Simulation summary

S3 Sn4 Te1 in C2/m; r²SCAN; average nearest-neighbor distance at the 6-coordinate Sn site: 2.984 angstrom
Li2 Na2 O4 Sn1 in C2/m; r²SCAN; average nearest-neighbor distance at the 6-coordinate Sn site: 2.108 angstrom
Se1 Sn3 Te2 in C2/c; r²SCAN; average nearest-neighbor distance at the 6-coordinate Sn site: 3.131 angstrom
K2 Na2 O4 Sn1 in C2/m; HSE06; average nearest-neighbor distance at the 6-coordinate Sn site: 2.159 angstrom
S3 Se1 Sn6 Te2 in C2/m; PBEsol; average nearest-neighbor distance at the 6-coordinate Sn site: 2.981 angstrom
Hf1 O4 Sn1 in P2/c; r²SCAN; average nearest-neighbor distance at the 6-coordinate Sn site: 2.072 angstrom
Pt2 S2 Se4 Sn1 in Cm; r2SCAN+D3(BJ); average nearest-neighbor distance at the 6-coordinate Sn site: 2.628 angstrom
Se4 Sn1 Zr1 in C2/m; r2SCAN+rVV10; average nearest-neighbor distance at the 6-coordinate Sn site: 2.720 angstrom
O3 Sn2 Zn1 in P21/m; PBEsol; average nearest-neighbor distance at the 6-coordinate Sn site: 2.653 angstrom